DFT results

ZrSSe (Se-Zr-S from the top) on GaSe in the AbbA CaB stacking, sites lettered from the bottom, anions in capitals, strained to a common lattice by rev-vdW-DF2 (remark: not checked against measurements; sensitive to the choice of valence shells) → total energy with respect to AbbA BcA stacking 15.33 meV per unit cell, vertical distance between the nearest atomic planes of adjacent layers 3.137 Å
parallel bilayer of CdI2-type ZnBr2 on GaSe midway between AbbA BcA and AbbA CaB stacking, sites lettered from the bottom, anions in capitals, strained to a common lattice by rev-vdW-DF2 (remark: not checked against measurements; sensitive to the choice of valence shells) → total energy with respect to AbbA BcA stacking 12.64 meV per unit cell, vertical distance between the nearest atomic planes of adjacent layers 3.361 Å